Calculated properties

Ni$_{6}$PtCo (P-6m2) / r²SCAN / C$_{13}$ 145.9 GPa / C$_{33}$ 365.9 GPa / C$_{44}$ 57.85 GPa / largest local magnetic moment (spin contribution) 2.103 Bohr magnetons / Poisson's ratio (Hill) 0.381 / polycrystalline longitudinal elastic wave velocity v$_{l}$ 5.146 km s⁻¹
HfSeBr$_{2}$ (R3m) / PBEsol (remark: doubtful: it relaxed to a cell whose proportions differ from the given one's by over 8%) / C$_{13}$ 8.05 GPa / C$_{33}$ 13.87 GPa / C$_{44}$ 8.78 GPa / Poisson's ratio (Hill) 0.308 / polycrystalline longitudinal elastic wave velocity v$_{l}$ 2.261 km s⁻¹ / S-wave velocity of the polycrystalline material 1.192 km s⁻¹
Ba$_{4}$SbTe$_{2}$Br (I4/mmm) / r²SCAN / C$_{13}$ 9.01 GPa / C$_{33}$ 56.17 GPa / C$_{44}$ 10.86 GPa / Poisson's ratio (Hill) 0.253 / polycrystalline longitudinal elastic wave velocity v$_{l}$ 3.209 km s⁻¹ / S-wave velocity of the polycrystalline material 1.844 km s⁻¹
NiFe$_{3}$ (R-3m) / r²SCAN / C$_{13}$ 90.40 GPa / C$_{33}$ 363.2 GPa / C$_{44}$ 73.43 GPa / largest local magnetic moment (spin contribution) 2.791 Bohr magnetons / Poisson's ratio (Hill) 0.302 / polycrystalline longitudinal elastic wave velocity v$_{l}$ 6.070 km s⁻¹
CdBeGeO$_{4}$ (I-4) / r²SCAN / C$_{13}$ 82.71 GPa / C$_{33}$ 108.2 GPa / C$_{44}$ 56.05 GPa / Poisson's ratio (Hill) 0.306 / polycrystalline longitudinal elastic wave velocity v$_{l}$ 5.822 km s⁻¹ / S-wave velocity of the polycrystalline material 3.075 km s⁻¹